Calculations on CdO2Pb in P4mm (P = 3 GPa) with rev-vdW-DF2 yield an average electron effective mass of 0.61 m_e.

Calculations on AuBiTe2 in P3m1 with GGA-PBEsol yield a volume of 35.5 Å^3/atom.

Calculations on ordered InSe0.5S0.5 in P-3m1 (ordered P3m1 structure with 0% unlike-atom pairs) with PBE+D3(BJ) yield a configurational energy relative to the ordered P-6m2 structure containing 33% unlike pairs of -0.732 meV per atom.

Calculations on an isolated sheet of tantalum(IV) sulfide (biaxial in-plane strain ε = +4%) with GGA-PBE yield a lowest ω_opt(Γ) (< 0 if imaginary) of 193.3 cm^-1.

Calculations on double perovskite Cs2CuBiCl6 in Fm-3m (at 4 GPa) with GGA-PBEsol yield a lowest ω_opt(Γ) (< 0 if imaginary) of 40.66 cm^-1.

With LAK, we obtain for H2PbFe2As2O10 in C2/m a net magnetization of 0.59 μ_B/atom.

Calculations on PdPtSi2 in Pmn21 (P = 3 GPa) with GGA-PBE yield a computed energy gap of 0.00 eV.

Calculations on CN3Nb4 in P-3m1 with DFT-LDA yield a DOS within ~0.2 eV of EF of 0.363 states/eV per atom.

With revPBE, we obtain for HfTi3O8 in C2/m a computed energy gap of 2.01 eV.

With DFT-LDA, we obtain for Ge3S2Se in I4/mmm (remark: without LO-TO splitting) a maximum zone-center phonon frequency (no LO-TO splitting) of 197 cm^-1.

With PET-OMat-S (machine-learned potential), we obtain for ordered Sn0.5Ge0.5 in C2/m a formation enthalpy of 0.14 eV per atom.

With GGA-PBEsol, we obtain for CoLuMnSi2 in I-4m2 a volume of 14.2 Å^3/atom.